Simulation summary

1. MoSi2 in I4/mmm, cleavage through a sheet of Ir on Mo sites in the (001) plane, C11b structure, 2.44 Ir per nm² or 1 per 4 primitive cells of the plane, neutral cell, cut between atomic planes 1.33 Å apart, with Si outermost on both sides: r2SCAN (remark: not checked against measurements) rigid ΔW<sub>sep</sub> per Ir atom (doped minus pure crystal) -1.30 eV, ideal cleavage strength (rigid separation) 33.2 GPa, change in peak cohesive stress (σ<sub>max</sub> − σ<sub>max</sub>,pure)/σ<sub>max</sub>,pure -6.0 %